Calculations on an isolated Lu⁰–Pb⁰ atom pair (lowest electronic state identified) with scalar-relativistic r2SCAN yield an energy separation of the two lowest-lying electronic configurations found at an internuclear distance of 1.8 Å of 0.39 eV, an energy separation of the two lowest-lying electronic configurations found at an internuclear distance of 2 Å of 0.01 eV, an energy separation of the two lowest-lying electronic configurations found at an internuclear distance of 2.2 Å of 0.47 eV, an energy separation of the two lowest-lying electronic configurations found at an internuclear distance of 2.4 Å of 0.28 eV and an energy separation of the two lowest-lying electronic configurations found at an internuclear distance of 2.6 Å of 0.05 eV.